Calculations on Ge dissolved in Mo$_2$C (Pbcn) (rich limits set by the pure elements or spontaneous vacancies, ignoring other compounds) with RPBE on r2SCAN geometries (remark: the same calculation in r2SCAN missed its lab check) yield an equilibrium activation energy Q for diffusion via Mo vacancies in the Mo-rich limit, measured from its lowest-energy site of 4.75 eV and an equilibrium E$_a$ for Mo-vacancy-assisted diffusion from the ground-state site, C-rich of 4.47 eV.
Calculations on dissolved Ta in Mo3Si (Pm-3n) (rich limits set by the pure elements or spontaneous vacancies, ignoring other compounds) with RPBE on r2SCAN geometries (remark: the same calculation in r2SCAN missed its lab check; this route is in doubt) yield an equilibrium activation energy Q for diffusion via Mo vacancies in the Mo-rich limit, measured from its lowest-energy site of 5.04 eV and an equilibrium E$_a$ for Mo-vacancy-assisted diffusion from the ground-state site, Si-rich of 4.63 eV.
Calculations on Pd dissolved in Mo$_3$Al (Pm-3n) (rich limits set by the pure elements or spontaneous vacancies, ignoring other compounds) with RPBE on r2SCAN geometries (remark: the same calculation in r2SCAN missed its lab check; this route is in doubt) yield an equilibrium activation energy Q for diffusion via Mo vacancies in the Mo-rich limit, measured from its lowest-energy site of 5.76 eV and an equilibrium E$_a$ for Mo-vacancy-assisted diffusion from the ground-state site, Al-rich of 5.00 eV.